Calculated properties

BaGe4O9 in P321 by HSE06 → Nv*K* (electrons, HSE06) 1, HSE06 conduction-band effective mass in the light-mass direction 0.37 m_0, HSE06 electron effective mass along the heaviest direction 0.39 m_0, HSE06 minimum direct CB1–CB2 splitting near the CBM 1.63 eV, assured electron Fermi-surface complexity factor Nv*K* at the HSE06 level 1, assured HSE06 electron DOS effective mass 0.38 m_0
cubic ordered Mg₀.₇₅Zn₀.₂₅O in Pm-3m by HSE06 → Nv*K* (electrons, HSE06) 1, HSE06 conduction-band effective mass in the light-mass direction 0.31 m_0, HSE06 electron effective mass along the heaviest direction 0.31 m_0, assured electron Fermi-surface complexity factor Nv*K* at the HSE06 level 1, assured HSE06 electron DOS effective mass 0.30 m_0, minimum direct CB1–CB2 splitting near the CBM (HSE06, up to 5 eV) 3.91 eV